First-principles data

crystal	symmetry	theory	remark	energy of mixing from La3Pt2CuIn3 and La3Pt2AuIn3 in the P-62m structure [meV/atom]
In<sub>6</sub>AuCuPt<sub>4</sub>La<sub>6</sub>	P-62m, hexagonal	r2SCAN+rVV10+SOC	doubtful: it includes the strain energy of another functional's geometry	1.321